Simulation summary

* K₂CeCdO₄ (potassium cerium cadmium oxide) in P2/m: DFT-r2SCAN n(Cd 4d) per atom summed over filled states 10, cadmium 4d band centre (filled states only, valence band top at zero) -6.41 eV, n(O 2p) per atom summed over filled states 5.0, oxygen 2p band centre (filled states only, valence band top at zero) -1.39 eV
* Ba₄Rh₃C₅ (barium rhodium carbide) in C2/m: DFT-r2SCAN E_f -0.2 eV atom⁻¹
* intermetallic LaRh in Cmcm: DFT-r2SCAN interband imaginary permittivity ε″ at 3 eV 17, interband imaginary permittivity ε″ at 5 eV 8.5
* Cs3NaCd2F9 in P-3m1: DFT-r2SCAN μ_Cd 0.11 μB
* intermetallic La₃CuAl in C2/m: DFT-r2SCAN hyperbolic bandwidth 0.00 eV, absorptive part ε_2 of the interband dielectric function averaged from 800 to 2500 nm 48
* intermetallic SrMg₃Ag in P2₁/m: DFT-r2SCAN R(450 nm) 72 %, R(550 nm) 72 %, R(633 nm) 74 %, R(650 nm) 74 %
* intermetallic La₂ZrZn in P4mm: DFT-r2SCAN E_f -0.1 eV atom⁻¹
* BaScCo₄P₄ (barium scandium cobalt phosphide) in P4/mmm: r2SCAN+SOC magnetic anisotropy constant K -0.38 MJ/m³, magnetic anisotropy energy (MAE) -0.091 meV per magnetic atom, μ₀M_spin 0.19 T
* intermetallic Rh₄IrZn in Pmmm: DFT-r2SCAN unscreened Drude plasma energy 5.59 eV, unscreened plasma energy (minimum over polarisation directions) 4.84 eV, negative of the ratio of the real to the imaginary part of the permittivity at 633 nm 1.0, percentage of solar radiation absorbed by an opaque slab 21 %, T_vis of a 10 nm film 12 %, hyperbolic bandwidth 0.00 eV
* Lu3AuO6 in P-1: DFT-r2SCAN NN Au–O separation 2.00 Å, NN Lu–O separation 2.17 Å
* intermetallic Ba₃Zn₂Ga₂ in C2/m: DFT-r2SCAN magnitude of C_Q(Ga) 16.6 MHz, position of the highest-frequency peak in the gallium NQR spectrum 8.79 MHz
* V₆O₇F₅ in P1: r2SCAN+U valence band effective density of states N_v at 300 K 2.1e+20 per cm³, valence-band separation E_v1 − E_v2 within the VBM spin channel 0.13 eV, ΔE to VB top of opposite spin 2.51 eV